DFT results

Within HSE06-D3(BJ)//r2SCAN+rVV10, the reaction O-H* + HfCl4 → O-HfCl3* + HCl at a full inhibitor layer of aniline (bound by aniline + OH* → C6H6N* + H2O; 4.3 per nm²) on a-InGaZnO4 with a surface OH coverage of 6.9 per nm² (1.16 nm² supercell) (remark: not checked against measurements; from a constrained structure, not a true saddle; one patch of a glass that a learned potential made; the slab has a lower form; the top may be a constrained point on the way into the layer) is found to have a transition-state energy (relative to the separated reactants) of 0.97 eV, an activation barrier (from the adsorbed state) of 1.64 eV and a shift of the transition-state energy by the inhibitor (inhibited less uninhibited surface, each at its best site) of 2.86 eV.
The reaction Hf(OtBu)4 → C16H35HfO4* + H* (by C-H scission; Hf(OtBu)4 = tetrakis(tert-butoxo)hafnium) at a full inhibitor layer of (dimethylamino)trimethylsilane (bound by SiMe3(NMe2) → SiC5H14N* + ½ H2; 1.9 per nm²), less one molecule per cell, on pristine Ru(0001) (1.57 nm² supercell) was studied in optB88-vdW//r2SCAN+rVV10 (remark: not checked against measurements; an unconfirmed saddle; the inhibitors move aside, over an unknown barrier), where its transition-state energy (relative to the separated reactants) equals -0.74 eV, its activation barrier (from the adsorbed state) equals 0.76 eV and its shift of the transition-state energy by the inhibitor (inhibited less uninhibited surface, each at its best site) equals 0.97 eV.
The reaction [C2H3O2]* + WCl5 → Cl* + [C2H3O2]WCl4* at a full inhibitor layer of acetic acid (bound by AcOH + OH* → C2H3O2* + H2O; 5.4 per nm²), less one molecule per cell, on a-Al2O3 with a surface OH coverage of 7.2 per nm² (1.11 nm² supercell) was studied in optB88-vdW//r2SCAN+rVV10 (remark: not checked against measurements; from a constrained structure, not a true saddle; one patch of a glass that a learned potential made; the reference layer relaxed to a lower form; the slab has a lower form), where its transition-state energy (relative to the separated reactants) equals 0.08 eV and its activation barrier (from the adsorbed state) equals 1.79 eV.
The reaction MoCl5 → MoCl4* + Cl* at a full inhibitor layer of dichlorodimethylsilane (bound by SiMe2Cl2 → SiC2H6* + 2 Cl*; 2.0 per nm²) on pristine W(110) (1.48 nm² supercell) was studied in rev-vdW-DF2//r2SCAN+rVV10 (remark: not checked against measurements; an unconfirmed saddle; the inhibitors move aside, over an unknown barrier), where its transition-state energy (relative to the separated reactants) equals -3.16 eV and its shift of the transition-state energy by the inhibitor (inhibited less uninhibited surface, each at its best site) equals 2.97 eV.
The reaction N-H* + Ru(EtCp)(NC4H4) → N-Ru(EtCp)* + pyrrole (Ru(EtCp)(NC4H4) = (ethylcyclopentadienyl)(pyrrolyl)ruthenium) at a full inhibitor layer of acetic acid (bound by AcOH + NH2* → C2H3O2* + NH3; 4.3 per nm²), less one molecule per cell, on amorphous Si3N4 with 4.3×10¹⁴ cm⁻² NH2 and 4.3×10¹⁴ cm⁻² NH (1.16 nm² supercell) was studied in r2SCAN+rVV10 (remark: not checked against measurements; its edge-sharing tetrahedra may be unusually reactive; one patch of a glass that a learned potential made; the slab has a lower form), where its transition-state energy (relative to the separated reactants) equals 1.03 eV, its activation barrier (from the adsorbed state) equals 2.08 eV, its shift of the transition-state energy by the inhibitor (inhibited less uninhibited surface, each at its best site) equals 0.75 eV, its reaction energy (from the separated reactants to the adsorbed products) equals 0.92 eV and its reaction energy (from the separated reactants to the separated products) equals 2.03 eV.
The reaction Si-O + H2O → Si-OH + H-O of one molecule with one Si-O bond in densified a-SiO2 (attack on the Si of an SiO4 unit at one 1.62 Å bond chosen for a low saddle point, leaving O shared by 2 Si with a bridging angle of 138°) was studied in PBE0-D3(BJ) on r2SCAN+rVV10 geometries (remark: barely checked against measurements; the glass is a bond-switching model; probably about 0.2 eV too low, to judge by coupled cluster on molecules), where its transition-state energy (relative to the free gas and the empty glass) equals 0.33 eV and its activation barrier (from the molecule's lowest state beside the bond) equals 0.78 eV.
The reaction Si-O + HBr → Si-Br + H-O of one molecule with one Si-O bond in amorphous organosilicate dielectric (SiCOH) with a CH2 bridge fraction of 0.25 (model composition Si32C16O48H32) (lowest identified by screening such bonds) was studied in r2SCAN+rVV10 (remark: barely checked against measurements; the glass is a bond-switching model; probably about 0.2 eV too low, to judge by coupled cluster on molecules; the attacked bond doesn't fully break), where its transition-state energy (relative to the free gas and the empty glass) equals 0.80 eV.
Within r2SCAN+rVV10, the reaction Ca-O + H2O → Ca-OH + H-O of one molecule with one Ca-O bond in amorphous phase of CaMgSi2O6 (one representative bond of length 2.27 Å between the attacked Ca (bound to 6 O) and the departing O (bound to 1 Si and 2 Ca, at 117° and 135° to the bond)) (remark: barely checked against measurements; a learned potential made the glass; other bonds change too; probably about 0.2 eV too low, to judge by coupled cluster on molecules; the search is unsure in glasses with a metal; the attacked bond doesn't fully break) is found to have a transition-state energy (relative to the free gas and the empty glass) of 1.20 eV.
The reaction [C4H4N]* + Ru(tmm)(CO)3 → [C4H4N]Ru(tmm)(CO)2* + CO (Ru(tmm)(CO)3 = tricarbonyl(trimethylenemethane)ruthenium) at a full inhibitor layer of pyrrole (bound by pyrrole → C4H4N* + ½ H2; 3.9 per nm²), less one molecule per cell, on clean (100) surface of TiN (1.78 nm² supercell) was studied in rev-vdW-DF2//r2SCAN+rVV10 (remark: not checked against measurements; an unconfirmed saddle), where its transition-state energy (relative to the separated reactants) equals 0.83 eV and its activation barrier (from the adsorbed state) equals 1.69 eV.
Within r2SCAN+rVV10, the reaction Si-CH3 + H2 → Si-H + CH4 of one molecule with one Si-CH3 bond in organosilicate glass (SiCOH) with one methyl group to each Si (modelled as Si22C22O33H66) (at one 1.85 Å bond picked for a low product, with the attacked Si bonded to 3 O and 1 C, and the leaving C to 3 H and 1 Si at angles of 110°, 110° and 113° to the bond) (remark: barely checked against measurements; the glass is a bond-switching model; other bonds change too; probably about 0.2 eV too low, to judge by coupled cluster on molecules) is found to have a transition-state energy (relative to the free gas and the empty glass) of 3.06 eV and an activation barrier (from the molecule's lowest state beside the bond) of 3.03 eV.
The reaction [C4H10O3P]* + Mo(PhEt)2 → [C4H10O3P]Mo(PhEt)* + PhEt (Mo(PhEt)2 = bis(ethylbenzene)molybdenum) at a full inhibitor layer of butylphosphonic acid (bound by BuPO3H2 → PC4H10O3* + ½ H2; 5.9 per nm²), less one molecule per cell, on bare Mo(110) (1.54 nm² cell) was studied in rev-vdW-DF2//r2SCAN+rVV10 (remark: not checked against measurements; from a constrained structure, not a true saddle; its electronic state is in doubt; the reference layer relaxed to a lower form), where its transition-state energy (relative to the separated reactants) equals 5.10 eV and its activation barrier (from the adsorbed state) equals 5.55 eV.
The reaction Si-Si + NH3 → Si-NH2 + H-Si of one molecule with one Si-Si bond in Si40C44H60 model of a-SiC:H at 42 at% H (Si–Si scission at a site chosen as representative, 2.31 Å bond, target Si bound to 1 H, 2 C and 1 Si, leaving-group Si to 2 C and 2 Si at 103°, 113° and 114° to the cleaved bond) was studied in r2SCAN+rVV10 (remark: barely checked against measurements; the glass is a bond-switching model; other bonds change too; probably about 0.2 eV too low, to judge by coupled cluster on molecules), where its transition-state energy (relative to the free gas and the empty glass) equals 2.90 eV and its activation barrier (from the molecule's lowest state beside the bond) equals 2.99 eV.
Within optB88-vdW//r2SCAN+rVV10, the reaction [C4H8O]H* + MoO2Cl2 → [C4H8O]MoO2Cl* + HCl at a full inhibitor layer of butanal (bound by butanal + H* → C4H9O*; 3.0 per nm²) on hydroxylated m-ZrO2(-111) slab carrying 4.5 bridging OH per nm² (1.33 nm² supercell) (remark: not checked against measurements) is found to have a transition-state energy (relative to the separated reactants) of -1.03 eV, an activation barrier (from the adsorbed state) of 0.27 eV, a reaction energy (from the separated reactants to the adsorbed products) of -1.64 eV and a reaction energy (from the separated reactants to the separated products) of -1.23 eV.
Within r2SCAN on r2SCAN+rVV10 geometries, the reaction Si-C + NH3 → Si-NH2 + H-C of one molecule with one Si-C bond in hydrogenated amorphous silicon carbonitride (a-SiCN:H, 21 at.% H, Si46N32C26H28 cell) (cleavage of one 1.96 Å bond chosen for a low-lying transition state, between an attacked Si bonded to 1 H and 3 C and a leaving C bonded to 4 Si at 87°, 99° and 117° to the cleaved bond) (remark: barely checked against measurements; the glass is a bond-switching model; other bonds change too; this glass's gap and easiest reactions may be those of defects; probably about 0.2 eV too low, to judge by coupled cluster on molecules; the highest of 2 saddles) is found to have a transition-state energy (relative to the free gas and the empty glass) of 0.55 eV and an activation barrier (from the molecule's lowest state beside the bond) of 0.62 eV.
Within rev-vdW-DF2//r2SCAN+rVV10, the reaction [C4H9S]* + Ru(tmm)(CO)3 → [C4H9S]Ru(tmm)(CO)2* + CO (Ru(tmm)(CO)3 = tricarbonyl(trimethylenemethane)ruthenium) at a full inhibitor layer of butanethiol (bound by BuSH → C4H9S* + ½ H2; 6.1 per nm²), less one molecule per cell, on pristine Cu(111) (1.48 nm² supercell) (remark: not checked against measurements; a higher saddle may lie on the way; from a constrained structure, not a true saddle) is found to have a transition-state energy (relative to the separated reactants) of 2.69 eV and an activation barrier (from the adsorbed state) of 3.17 eV.
Within HSE06-D3(BJ)//r2SCAN+rVV10, the reaction O-H* + HfI4 → O-HfI3* + HI at a full inhibitor layer of butylphosphonic acid (bound by BuPO3H2 + OH* → PC4H10O3* + H2O; 3.3 per nm²) on amorphous HfO2 with 6.7 OH per nm² (1.19 nm² cell) (remark: not checked against measurements; from a constrained structure, not a true saddle; one patch of a glass that a learned potential made; the true top may be higher) is found to have a transition-state energy (relative to the separated reactants) of 0.11 eV, an activation barrier (from the adsorbed state) of 0.96 eV and a shift of the transition-state energy by the inhibitor (inhibited less uninhibited surface, each at its best site) of 2.72 eV.